Computed values

## GaN (gallium nitride) [P63mc], cleavage along a (10-10) plane decorated with H interstitials, WZ phase, H coverage of the plane 6.04 nm⁻² = 1 per 1×1 surface cell, cell charge q = 0, interlayer distance at the cut 1.84 Å, both faces Ga–N terminated, relaxed H-decorated surface after cleavage
r²SCAN results
remark: the guests shear the closed cell, which makes the changes in the works too low
work function (of the face with H): 3.88 eV

## Co (cobalt) [Fm-3m], (111) face, without surface reconstruction
r2SCAN+rVV10 on rescaled PBEsol geometries results
remark: not checked against measurements
work function: 5.19 eV
experimental value: Co (fcc, Fm-3m): work function = 5 eV

## SiC (silicon carbide) [P63mc], (0001) face, 6H, 30.2-Å-thick slab, (1×1) surface cell relaxed, cut across the 1.89 Å interplanar gap, one face Si-terminated and the opposite face C-terminated
r²SCAN results
remark: may depend on the slab's thickness
work function (on the side cut with Si outermost): 5.21 eV
work function (on the side cut with C outermost): 4.78 eV

## Cu (copper) [Fm-3m], decohesion at a (111) layer of indium atoms substituting for copper, after cleavage and relaxation with In left on the surface, electrically neutral slab, plane-to-plane distance 2.06 Å where cut, In areal density in the plane 18.09 atoms/nm² or 1 per primitive mesh
r²SCAN results
work function (of the face with In): 3.15 eV